Simulation summary

Q: What does DFT (PBEsol) give for the band of the symmetric C-H stretch of CH3 bonded to C (mixed with the antisymmetric C-H stretch of CH3 bonded to N; one mode per cell) at the reacting site before the step O-Hf(NEtMe)(OH)2* + H2O → O-Hf(OH)3* + HNEtMe (earlier: Hf(NEtMe)4 binds at O-H and loses NEtMe as HNEtMe, then H2O replaces the grafted group's NEtMe with OH, releasing HNEtMe (twice)) on low-cristobalite SiO2(101) (single-silanol coverage: 4.9 nm⁻²) (cell area 1.6 nm²) (remark: not checked against measurements)?
A: The infrared intensity (per cell, field normal to the surface) is 0.5 km/mol.

Q: What does r2SCAN+rVV10 give for the band of the antisymmetric stretch of H bonded to Hf and Si (the lower in wavenumber of 2 such; one mode per cell) at the reacting site after the step O-H* + SiH3(NSi2H6) → O-SiH3* + disilazane on hydroxylated m-HfO2(-111) surface (OH coverage: 2.3 nm⁻² terminal, 2.3 nm⁻² bridging) (cell area 1.3 nm²) (remark: not checked against measurements; the product may have lower forms)?
A: The infrared intensity (per cell, field normal to the surface) is 88 km/mol.

Task: estimate the DFT (PBEsol) result for the band of the Mo-N stretch of N bonded to Mo and Si (mixed with the Si-N stretch of N bonded to Mo and Si; twist of NH2 bonded to two Si; one mode per cell) at the reacting site after the step N-MoF5* + NH3 → N-MoF4(NH2)* + HF (earlier: MoF6 binds at N-H and loses F as HF; one surface proton had also moved) on β-Si3N4(0001) with NH2 and NH coverages of 6.0 and 6.0 nm⁻² (cell area 1.5 nm²) (remark: not checked against measurements; the product may have lower forms).
Answer: infrared intensity (per cell, field normal to the surface) 170 km/mol

Task: estimate the DFT (PBEsol) result for the band of the Si-O stretch of O bonded to three Mg and Si (mixed with the symmetric Mg-O stretch of O bonded to three Mg and Si; one mode per cell) at the reacting site after the step O-H* + SiMe3(NMe2) → O-SiMe3* + HNMe2 on hydroxylated MgO(111) with 13.1 bridging OH groups per nm² (cell area 0.9 nm²) (remark: not checked against measurements; the product may have lower forms).
Answer: infrared intensity (per cell, field normal to the surface) 130 km/mol

Q: What does r2SCAN+rVV10 give for the band of the Ge-Cl stretch of Cl bonded to Ge (one mode per cell) at the reacting site after the step SiHCl3(g) → SiHCl2* + Cl* (at two bonded surface atoms (bare Ge and bare Ge)) on (110)-oriented silicon with hydrogen surface termination outside the reaction site (cell area 1.3 nm²) (remark: not checked against measurements; the product may have lower forms)?
A: The infrared intensity (per cell, field normal to the surface) is 4.1 km/mol.

Task: estimate the DFT (PBEsol) result for the band of the C-H stretch of CH bonded to two C and two Mo (the higher in wavenumber of 2 such; one mode per cell) at the reacting site after the step C5H5* → C5H4* + H* (earlier: Cp is adsorbed alone) on clean Mo(110) (cell area 1.1 nm²) (remark: not checked against measurements; the product may have lower forms).
Answer: infrared intensity (per cell, field normal to the surface) 0.0 km/mol

Q: What does r2SCAN+rVV10 give for the band of the bend of CH bonded to two C and Pt (the 6th highest in wavenumber of 7 such; 2 modes per cell) at the reacting site after the step Pt(MeCp)Me3 → Pt(MeCp)Me2* + Me* on Ru(0001) with 0.25 ML of O in hcp hollows, (2×2) (cell area 1.0 nm²) (remark: not checked against measurements; the product may have lower forms)?
A: The infrared intensity (per cell, field normal to the surface) is 4.9 km/mol.

Q: What does rev-vdW-DF2 give for the band of the rock of CH2 bonded to C and N (mixed with the rock of CH3 bonded to C; the lower in wavenumber of 2 such; 2 modes per cell) at the reacting site before the step O-H* + O-SiH2(NEt2)* → (O)2SiH2* + HNEt2 (earlier: SiH2(NEt2)2 binds at O-H and loses NEt2 as HNEt2) on amorphous InGaZnO4 with a surface OH density of 6.9 nm⁻² (cell area 1.2 nm²) (remark: not checked against measurements; one small patch, and a learned potential made the glass)?
A: The infrared intensity (per cell, field normal to the surface) is 0.7 km/mol.